r2SCAN+rVV10 run on NaSr2CdSnBi in P3m1 finished: V/N = 30.6 Å³ per atom
r²SCAN run on CoBeB in Pna21 finished: V/N = 7.7 Å³ per atom
r²SCAN run on InGaO2 in P21/m finished: V/N = 14.2 Å³ per atom
r²SCAN run on Cu2RhTiO6 in P21 finished: V/N = 10.2 Å³ per atom